Simulation summary

PBEsol on HSE06 geometries run on baddeleyite-type HfO2, silicon–silicon defect pair (Si_{Hf}–Si_{Hf}), charge +1, spin 1/2, about C1 symmetry, nucleus: O with 3 Hf at 2.02 to 2.17 Å, 4.8 Å from the atom with the most spin finished: Fermi contact hyperfine coupling a_iso of ¹⁷O = -3.60 MHz, ¹⁷O anisotropic hfi parameter (A∥ − a)/2 = -5.12 MHz, ∫(ρ↑ − ρ↓) dV over the atom's Voronoi cell = 0.032 electrons